Computed values

At the LAK on r²SCAN geometries level, an In atom (bonded to 6 O; 3.83 Å from the defect) at an O vacancy (charge 0; the missing O was bonded to 2 In, 1 Ga and 1 Zn; nearest metals Ga at 1.6 Å, Zn at 1.7 Å, In at 2.5 Å, In at 3.2 Å and Ga at 3.8 Å) in low-density a-InGaZnO₄ model with ρ = 5.24 g·cm⁻³ (remark: such values missed their lab check, which had only other elements; a learned potential made the glass) shows a quadrupole coupling C_Q of ¹¹⁵In of 241 MHz.
At the r2SCAN level, an In atom (bonded to 6 O; 3.39 Å from the defect) at interstitial H (charge -1; as H on metal; nearest metals Zn at 1.6 Å, Zn at 1.7 Å, In at 2.9 Å, In at 3.1 Å and Zn at 3.3 Å) in amorphous phase of In-Ga-Zn-O with 2:1:3 cation stoichiometry (remark: such values missed their lab check, which had only other elements; a learned potential made the glass; usually not the lowest form at this charge) shows a quadrupole coupling C_Q of ¹¹⁵In of 95 MHz and a field-gradient asymmetry η of 0.17.
At the HSE06 on r²SCAN geometries level, an In atom (bonded to 6 O; 2.69 Å from the defect) at interstitial H (charge -1; as a hydroxyl; nearest metals In at 2.6 Å, In at 2.7 Å, In at 2.8 Å, In at 2.9 Å and In at 3.0 Å) in amorphous In₂O₃ (a-In₂O₃) (remark: such values missed their lab check, which had only other elements; a learned potential made the glass; metals trap two of the electrons, and in HSE06 such forms are almost never as stable as charge +1; includes a lasting rearrangement of the glass) shows a quadrupole coupling C_Q of ¹¹⁵In of 160 MHz.
According to r2SCAN, an In atom (bonded to 5 O; 3.21 Å from the defect) at interstitial H (charge +1; as a hydroxyl; nearest metals Zn at 2.7 Å, In at 2.7 Å, In at 2.9 Å, Zn at 3.0 Å and In at 3.2 Å) in amorphous InZnO_x (In/Zn = 2/1) (remark: such values missed their lab check, which had only other elements; a learned potential made the glass) has a quadrupole coupling C_Q of ¹¹⁵In of 210 MHz and a field-gradient asymmetry η of 0.70.
According to LAK on r²SCAN geometries, an In atom (bonded to 6 O; 3.83 Å from the defect) at an O vacancy (charge +2; the missing O was bonded to 1 In and 3 Zn; nearest metals Zn at 1.9 Å, In at 2.1 Å, Zn at 2.2 Å, Zn at 3.1 Å and Zn at 3.2 Å) in amorphous InZnO_x (In/Zn = 1/1) (remark: such values missed their lab check, which had only other elements; a learned potential made the glass) has a quadrupole coupling C_Q of ¹¹⁵In of -113 MHz.
According to HSE06 on r²SCAN geometries, an In atom (bonded to 5 O; 3.33 Å from the defect) at an O vacancy holding one H (charge +1; as H on metal; the missing O was bonded to 2 Ga and 1 Zn; nearest metals Ga at 1.8 Å, Zn at 2.1 Å, Ga at 2.3 Å, Zn at 2.9 Å and In at 3.2 Å) in amorphous phase of In-Ga-Zn-O with 2:1:2 cation stoichiometry (remark: such values missed their lab check, which had only other elements; a learned potential made the glass) has a quadrupole coupling C_Q of ¹¹⁵In of -180 MHz.
At the HSE06 on r²SCAN geometries level, an In atom (with a share of the trapped electrons; neighbours O at 2.05, 2.14, 2.18 and 2.20 Å; nearest metal In at 2.78 Å; 4.86 Å from the defect) at interstitial H (charge -1; as a hydroxyl; nearest metals Ga at 2.4 Å, In at 2.5 Å, Ga at 2.6 Å, In at 2.6 Å and In at 2.7 Å) in amorphous InGaO_x (In/Ga = 2/1) (remark: such values missed their lab check, which had only other elements; a learned potential made the glass; metals trap two of the electrons, and in HSE06 such forms are almost never as stable as charge +1) shows a quadrupole coupling C_Q of ¹¹⁵In of -139 MHz and a field-gradient asymmetry η of 0.87.
At the HSE06 on r²SCAN geometries level, an In atom (bonded to 6 O; 2.87 Å from the defect) at interstitial H (charge -1; as a hydroxyl; nearest metals Ga at 2.3 Å, In at 2.5 Å, In at 2.7 Å, In at 2.9 Å and Zn at 3.2 Å) in amorphous phase of In-Ga-Zn-O with 2:2:1 cation stoichiometry (remark: such values missed their lab check, which had only other elements; a learned potential made the glass; metals trap two of the electrons, and in HSE06 such forms are almost never as stable as charge +1) shows a quadrupole coupling C_Q of ¹¹⁵In of 159 MHz.
At the r2SCAN level, an In atom (bonded to 5 O and 1 H; to 6 O without the defect; 2.08 Å from the defect) at an O vacancy holding one H (charge -1; as H on metal; the missing O was bonded to 2 In, 1 Ga and 1 Zn; nearest metals In at 1.5 Å, In at 1.8 Å, In at 2.6 Å, In at 2.8 Å and Ga at 3.4 Å) in amorphous phase of In-Ga-Zn-O with 2:3:1 cation stoichiometry (remark: such values missed their lab check, which had only other elements; a learned potential made the glass; metals trap two of the electrons, and in HSE06 such forms are almost never as stable as charge +1) shows a quadrupole coupling C_Q of ¹¹⁵In of 211 MHz and a field-gradient asymmetry η of 0.89.
At the r2SCAN level, an In atom (bonded to 5 O; 3.83 Å from the defect) at an O vacancy holding one H (charge -1; as H on metal; the missing O was bonded to 1 In and 2 Zn; nearest metals Zn at 1.8 Å, Zn at 2.0 Å, In at 2.2 Å, In at 3.2 Å and Zn at 3.3 Å) in amorphous InZnO_x (In/Zn = 1/2) (remark: such values missed their lab check, which had only other elements; a learned potential made the glass; it may ionize in a larger cell; metals trap two of the electrons, and in HSE06 such forms are almost never as stable as charge +1) shows a quadrupole coupling C_Q of ¹¹⁵In of 181 MHz and a field-gradient asymmetry η of 0.52.
According to HSE06 on r²SCAN geometries, an In atom (bonded to 5 O; 3.81 Å from the defect) at an O vacancy holding one H (charge +1; as H on metal; the missing O was bonded to 3 In and 1 Ga; nearest metals Ga at 2.0 Å, In at 2.3 Å, In at 2.4 Å, In at 2.5 Å and In at 2.9 Å) in amorphous phase of In-Ga-Zn-O with 3:1:1 cation stoichiometry (remark: such values missed their lab check, which had only other elements; a learned potential made the glass) has a quadrupole coupling C_Q of ¹¹⁵In of 177 MHz.
According to HSE06 on r²SCAN geometries, an In atom (bonded to 5 O; 3.90 Å from the defect) at an O vacancy (charge +2; the missing O was bonded to 1 In and 2 Ga; nearest metals Ga at 2.1 Å, In at 2.3 Å, Ga at 2.8 Å, In at 3.4 Å and Ga at 3.4 Å) in amorphous In-Ga oxide (In:Ga = 3:1) (remark: such values missed their lab check, which had only other elements; a learned potential made the glass; includes a lasting rearrangement of the glass; the sign means little, as η is near 1) has a quadrupole coupling C_Q of ¹¹⁵In of -174 MHz.
At the r2SCAN level, an In atom (bonded to 6 O; to 7 O without the defect; 3.23 Å from the defect) at interstitial H (charge -1; as a hydroxyl; nearest metals In at 2.3 Å, Zn at 2.4 Å, In at 2.5 Å, Zn at 2.5 Å and In at 2.7 Å) in amorphous phase of In-Ga-Zn-O with 4:1:1 cation stoichiometry (remark: such values missed their lab check, which had only other elements; a learned potential made the glass; it may ionize in a larger cell; metals trap two of the electrons, and in HSE06 such forms are almost never as stable as charge +1) shows a quadrupole coupling C_Q of ¹¹⁵In of 158 MHz and a field-gradient asymmetry η of 0.83.
At the r2SCAN level, an In atom (bonded to 6 O at 2.11 to 2.53 Å) in amorphous phase of In-Ga-Zn-O with 2:1:1 cation stoichiometry (pristine, quenched model 1) (remark: such values missed their lab check, which had only other elements; a learned potential made the glass) shows a quadrupole coupling C_Q of ¹¹⁵In of -175 MHz and a field-gradient asymmetry η of 0.72.
At the r2SCAN level, an In atom (bonded to 6 O at 2.13 to 2.25 Å) in amorphous phase of In-Ga-Zn-O with 3:2:1 cation stoichiometry (pristine, quenched model 1) (remark: such values missed their lab check, which had only other elements; a learned potential made the glass) shows a quadrupole coupling C_Q of ¹¹⁵In of 90 MHz and a field-gradient asymmetry η of 0.40.
At the HSE06 on r²SCAN geometries level, an In atom (bonded to 4 O; 3.74 Å from the defect) at an O vacancy (charge +2; the missing O was bonded to 2 In and 2 Zn; nearest metals Zn at 1.9 Å, In at 2.2 Å, In at 2.3 Å, Zn at 2.6 Å and Ga at 3.2 Å) in amorphous phase of In-Ga-Zn-O with 5:1:6 cation stoichiometry (remark: such values missed their lab check, which had only other elements; a learned potential made the glass) shows a quadrupole coupling C_Q of ¹¹⁵In of 203 MHz.
At the LAK on r²SCAN geometries level, an In atom (bonded to 6 O; 3.58 Å from the defect) at an O vacancy holding two H (charge 0; as two H on metals; the missing O was bonded to 1 Ga and 3 Zn; nearest metals Zn at 1.7 Å, Zn at 1.9 Å, Zn at 1.9 Å, Ga at 2.4 Å and In at 3.5 Å) in amorphous phase of In-Ga-Zn-O with 1:2:1 cation stoichiometry (remark: such values missed their lab check, which had only other elements; a learned potential made the glass; includes a lasting rearrangement of the glass; the sign means little, as η is near 1) shows a quadrupole coupling C_Q of ¹¹⁵In of 203 MHz.
According to r2SCAN, an In atom (bonded to 5 O at 2.06 to 2.31 Å) in amorphous phase of In-Ga-Zn-O with 3:1:2 cation stoichiometry (pristine, quenched model 5) (remark: such values missed their lab check, which had only other elements; a learned potential made the glass; the sign means little, as η is near 1) has a quadrupole coupling C_Q of ¹¹⁵In of 122 MHz and a field-gradient asymmetry η of 0.91.
At the r2SCAN level, an In atom (bonded to 6 O; to 5 O without the defect; 3.92 Å from the defect) at interstitial H (charge -1; as H on metal; nearest metals Ga at 1.7 Å, Ga at 1.8 Å, Ga at 2.3 Å, Ga at 2.8 Å and In at 3.3 Å) in amorphous InGaO_x (In/Ga = 1/5) (remark: such values missed their lab check, which had only other elements; a learned potential made the glass; usually not the lowest form at this charge) shows a quadrupole coupling C_Q of ¹¹⁵In of 308 MHz and a field-gradient asymmetry η of 0.87.
According to r2SCAN, an In atom (bonded to 5 O; 3.87 Å from the defect) at an O vacancy holding two H (charge +2; as one H on metal and a hydroxyl; the missing O was bonded to 3 Ga; nearest metals Ga at 1.8 Å, Ga at 2.4 Å, Ga at 2.8 Å, Ga at 2.9 Å and Ga at 3.1 Å) in amorphous In-Ga-Zn oxide (In:Ga:Zn = 1:4:1) (remark: such values missed their lab check, which had only other elements; a learned potential made the glass) has a quadrupole coupling C_Q of ¹¹⁵In of -290 MHz and a field-gradient asymmetry η of 0.56.
At the LAK on r²SCAN geometries level, an In atom (bonded to 5 O; to 6 O without the defect; 2.45 Å from the defect) at an O vacancy (charge +2; the missing O was bonded to 1 In, 1 Ga and 2 Zn; nearest metals Zn at 2.4 Å, In at 2.5 Å, Zn at 2.7 Å, Zn at 2.9 Å and Ga at 3.0 Å) in amorphous In-Ga-Zn oxide (In:Ga:Zn = 1:1:2) (remark: such values missed their lab check, which had only other elements; a learned potential made the glass; includes a lasting rearrangement of the glass; the sign means little, as η is near 1) shows a quadrupole coupling C_Q of ¹¹⁵In of -265 MHz.
According to LAK on r²SCAN geometries, an In atom (bonded to 6 O; 3.99 Å from the defect) at an O vacancy (charge 0; the missing O was bonded to 4 In; nearest metals In at 2.0 Å, In at 2.1 Å, In at 2.3 Å, In at 2.4 Å and In at 3.5 Å) in amorphous In-Zn oxide (In:Zn = 5:1) (remark: such values missed their lab check, which had only other elements; a learned potential made the glass; it may ionize in a larger cell) has a quadrupole coupling C_Q of ¹¹⁵In of -139 MHz.
According to HSE06 on r²SCAN geometries, an In atom (bonded to 6 O at 2.10 to 2.29 Å) in amorphous phase of In-Ga-Zn-O with 10:1:1 cation stoichiometry (pristine, quenched model 4) (remark: such values missed their lab check, which had only other elements; a learned potential made the glass) has a quadrupole coupling C_Q of ¹¹⁵In of -148 MHz.
According to LAK on r²SCAN geometries, an In atom (bonded to 5 O; 2.90 Å from the defect) at interstitial H (charge +1; as a hydroxyl; nearest metals Zn at 2.4 Å, Zn at 2.5 Å, Zn at 2.5 Å, Zn at 2.5 Å and In at 2.6 Å) in amorphous In-Zn oxide (In:Zn = 1:3) (remark: such values missed their lab check, which had only other elements; a learned potential made the glass; the sign means little, as η is near 1) has a quadrupole coupling C_Q of ¹¹⁵In of -207 MHz.